Calculated properties

When the reaction BCl2* + H* → BCl* + HCl(g) (elimination from an adsorbed fragment; the group's Cl leaves with the other site's H, and its B atom bonds to that site) at the two atoms of one dimer (Ge-BCl2 and Ge-H) on Ge(001)-(2×1) with all other surface sites capped by H (slab model with a 2.56 nm² lateral cell) is calculated with rev-vdW-DF2//r2SCAN+rVV10 (remark: not checked against measurements; other bonds change too), the energy change of reaction, final state = separated products is 2.06 eV, the ΔE_rxn (adsorbed products, before desorption) is 1.84 eV and the product desorption energy is 0.22 eV.
When the reaction SiH2I2* → SiHI2* + H* on Ni/Si-terminated NiSi(111) precovered with 8.6 CO per nm² (1.16 nm² cell) is calculated with optB88-vdW//rev-vdW-DF2 (remark: the same calculation in rev-vdW-DF2 missed its lab check on clean surfaces' barriers; the surface itself rearranges; it may split as it lands; the layer rearranges into a higher form than its reference, and a lower one may exist; the barrier may be too low, as DFT didn't follow the whole path), the energy barrier for the surface reaction from the adsorbed initial state is 2.04 eV.
When Y on Zr's site next to interstitial H in monoclinic ZrO2 (space group P21/c) (charge -1, spin 1/2, about C1 symmetry, nucleus: O with 4 Zr at 2.15 to 2.29 Å, 2.15 Å from the atom with the most spin) is calculated with r2SCAN on HSE06 geometries (remark: this charge is never the stable one; in a test radical the isotropic part was over 25% off the all-electron value), the ¹⁷O Fermi contact term is -3.57 MHz and the electron–nuclear dipolar coupling constant T for ¹⁷O (A∥ = A_iso + 2T) is -6.11 MHz.
When Nb replacing Al (Nb_Al) in alpha-Al2O3 (net spin moment: 0 μB for charge +2, 1 μB for charge +1) is calculated with HISS (remark: such values missed their lab check), the FWHM at 0 K of the luminescence from electron capture by a centre of charge +2 is 0.78 eV and the free-to-bound emission linewidth at 0 K (hole capture in charge state +1) is 0.77 eV.
When adsorbed CH2CHCH2 on IrAl(110) (mixed Al/Ir termination, Al precoverage 3.9 nm⁻²) (slab area 1.02 × 10⁻¹⁴ cm² per cell) is calculated with RPBE//rev-vdW-DF2 (remark: the same calculation in rev-vdW-DF2 missed its lab check on clean surfaces), the formation energy w.r.t. CH4(g) + H2(g) is 2.15 eV and the E_ads − E_ads(clean surface), positive if weaker is -0.86 eV.
When the reaction P-O + HBr → P-Br + H-O of one molecule with one P-O bond in phosphosilicate glass (PSG) with P:Si = 1:8 (Si32P4O74 model) (transition state of attack on P bonded to 4 O at one representative 1.55 Å bond, leaving O bonded to 1 P and 1 Si, 152° bond angle at that O) is calculated with r2SCAN+rVV10 (remark: the glass is a bond-switching model), the P–O distance for the scissile bond (attacked to departing atom) is 2.15 Å, the internuclear distance r between the attacked phosphorus and the bromine of the attacking molecule is 2.41 Å, the separation of the migrating hydrogen from the molecule-derived bromine is 2.66 Å and the d(O_leaving–H_transferred) is 1.04 Å.
When a dangling bond on an As atom bonded to one Al, one Ga and one In, near the interface of Al2O3 with As-terminated In0.5Ga0.5As(001) (1.0 Å into the In0.5Ga0.5As from interface 2, the lower As-terminated (001) face of In0.5Ga0.5As against Al2O3, total charge 0, reaction: As-H → bare As + H on a nearby anion) is calculated with HISS (remark: one path at one site in one model; may include a change elsewhere in the stack; not checked against measurements), the ΔE_rxn is 0.35 eV.
We ran ωB97M-V/SMD//B3LYP-D4 with no outer waters and a literature proton hydration energy on [Pt(C2HO4)(H2O)3]⁺ = [Pt(C2O4)(H2O)2] + H2O + H⁺ (aqueous) (ligand, in any protonation state: oxalate) (remark: this method missed its lab check; the method's mean absolute error on like measurements is 4.1 log units) and found that its acid dissociation exponent at 25 °C is -8.8 and its standard-state reaction Gibbs free energy (25 °C) is -50.1 kJ/mol.